Within HSE06, Al2Si2O7 (space group #14) is found to have a calculated lowest direct band-gap energy E_dir of 7.119 eV.
A Cu atom occupying a vanadium lattice site in B2 VRu (space group #221) (25% Cu substitution) was studied in PBEsol, where its electronic density of states near the Fermi level (within about 0.4 eV) equals 0.971 states/eV per atom.
Within MACE-MPA-0 (machine-learned potential), HfNbAg (space group #129) is found to have a volume of 19.1 A^3/atom.
Within r²SCAN, a (11-20)-oriented SrLaPt2P2 surface (space group #164) (8.3 Å thick film) is found to have a mean nearest-neighbour distance of 2.580 Å, an extent of the slab's atomic coordinates along the surface normal of 6.391 Å and a minimum distance between any two atoms of 2.322 Å.
A 2D sheet of Hf3TiS5Se3 (space group #8) (2-layer-thick film) was studied in rVV10, where its cleavage energy Ecl equals 0.40 J m-2.
CaW2B6 (space group #71) was studied in PBEsol, where its electronic density of states near the Fermi level (within about 0.4 eV) equals 0.281 states/eV per atom.
Within vdW-DF-C09, a (11-20)-oriented Ba2AuCuAs2 surface (space group #187) (6.6 Å thick film) is found to have an IP of 3.20 eV.
Within r²SCAN, a (10-10)-oriented LiSnS2 surface (space group #166) (6.5 Å thick film) is found to have a mean nearest-neighbour distance of 2.455 Å, an extent of the slab's atomic coordinates along the surface normal of 5.371 Å and a minimum distance between any two atoms of 2.342 Å.